r²SCAN predicts that a complex of nitrogen at the sulfur position and niobium at the molybdenum position in 2H-molybdenum disulfide (space group No. 194) has a lowest energy found relative to the nearest pair (charge -2, 3.98 Å apart) of -0.11 eV, a lowest energy found relative to the nearest pair (charge -2, 4.61 Å apart) of -0.40 eV and a lowest energy found relative to the nearest pair (charge -2, 5.08 Å apart) of -0.11 eV.

HSE gives the (100) face of PbFCl-type NdSF (NdSF termination above NdSF, from the bulk band edges) (remark: 4f levels left out) an electron affinity of 3.94 eV.

HSE predicts that oxygen at the sulfur position in beta-mercury sulfide (space group No. 216) has a transition level above valence band (+2/+1) of 0.38 eV, a transition level below conduction band (+2/+1) of 0.01 eV, a transition level above valence band (+1/0) of 0.39 eV and a transition level below conduction band (+1/0) of 0.00 eV.

r²SCAN predicts that B on C's site next to B on Si's site in 3C-SiC (space group F-43m) has a binding energy (positive if they attract) (B_C(0) + B_Si(-1) → B_C–B_Si(-1)) of 0.56 eV and a binding energy (positive if they attract) (B_C(-1) + B_Si(-1) → B_C–B_Si(-2)) of -0.52 eV.

HSE predicts that a complex of barium at the hafnium position and titanium at the hafnium position in baddeleyite-type hafnium oxide (remark: the host may rearrange around Ba_Hf–Ti_Hf(0)) has a transition level above valence band (0/-2) of 1.70 eV and a transition level below conduction band (0/-2) of 3.99 eV.

r2SCAN with HSE06 band edges predicts that P on N's site in Ge3N4 (space group P31c) (site 6c at 0.0 0.68 0.04) (remark: further charges may be stable) has a transition level above valence band (+2/0) of 0.67 eV and a transition level below conduction band (+2/0) of 3.12 eV.

HSE06 on a learned potential's paths gives Ca$_{\mathrm{i}}$ migration in Ca$_3$Al$_3$NbSi$_2$O$_{14}$ (space group No. 150) (ion charge: 2, path: the easiest) a migration barrier of 0.40 eV.

r2SCAN with HSE06 band edges gives In vacancy in InGa7N8 (space group Cm) a zero phonon line (hole capture at charge -1) of 1.58 eV, a relaxation energy (hole capture at charge -1) of 0.32 eV, a mean phonon energy (hole capture at charge -1) of 48 meV, a lower bound on the Huang Rhys factor (hole capture at charge -1) of 6.6, a classical barrier to nonradiative capture (hole capture at charge -1) of 1.25 eV and an emission peak if radiative (hole capture at charge -1) of 1.26 eV.

r2SCAN with HSE06 band edges gives interstitial Se in chalcopyrite AgAlSe2 (space group I-42d) (remark: further charges may be stable) an emission width at 300 K (electron capture at charge +1) of 0.23 eV.

r2SCAN with HSE06 band edges gives a sulfur vacancy in SrCu$_2$GeS$_4$ (space group No. 154) (growth environment most conducive to this defect, lattice site 6c (0.04, 0.53, 0.95)) (remark: further charges may be stable) a formation energy with Fermi level in mid gap of 1.24 eV.

r²SCAN predicts that the (10-11) surface of ErOs2 (space group P63/mmc) (ending in half a plane of Os over ErOs) has a work function of 3.39 eV.

HSE gives antisite selenium on the zinc sublattice in magnesium zinc selenide MgZnSe$_2$ (space group No. 33) a transition level above valence band (+2/+1) of 0.34 eV, a transition level below conduction band (+2/+1) of 2.78 eV, a transition level above valence band (+1/0) of 0.72 eV, a transition level below conduction band (+1/0) of 2.40 eV, a transition level above valence band (0/-2) of 2.00 eV and a transition level below conduction band (0/-2) of 1.12 eV.

r²SCAN predicts that a complex of lanthanum at the zirconium position and magnesium at the hafnium position in HZO (space group No. 7) (ordered alloy) (remark: the host may rearrange around La_Zr–Mg_Hf(0); the host may rearrange around La_Zr–Mg_Hf(-1)) has a transition level above valence band (0/-1) of 0.44 eV.

r2SCAN+U gives the (100) face of orthorhombic YVO$_3$ (2 O termination above Y) a tensile surface stress averaged over directions of 0.2 N/m.

r²SCAN predicts that a dilute B solute on Si's site in Ir3Si4 (space group Pnma) has a heat of solution at saturation of 0.35 eV and a change of volume of -6.2 Å³ per solute atom.

r2SCAN+rVV10 predicts that the (010) face of cesium gold bromide Cs$_3$Au$_2$Br$_{11}$ (space group No. 14) (Br termination above Cs, from the bulk band edges) has an ionization potential of 6.26 eV.